First-principles data

metathesis reaction TaBr5 + Al(CH3)2Cl → TaBr4Cl + Al(CH3)2Br in the gas phase
functional: collision-limit rate theory on ωB97M-V//ωB97X-D3(BJ)
remark: not checked against measurements; no saddle was found, and the real rate may be far lower
log10 rate constant (upper bound, cm3 molecule-1 s-1, 100 °C, high-P limit): -9.7
log10 rate constant (upper bound, cm3 molecule-1 s-1, 200 °C, high-P limit): -9.6
log10 rate constant (upper bound, cm3 molecule-1 s-1, 300 °C, high-P limit): -9.6
log10 rate constant (upper bound, cm3 molecule-1 s-1, 400 °C, high-P limit): -9.6

breakdown of RhCl(CO) already adsorbed on rhodium (211) into RhCl* and CO*
functional: RPBE//rev-vdW-DF2
transition-state energy relative to the adsorbed reactant: 0.23 eV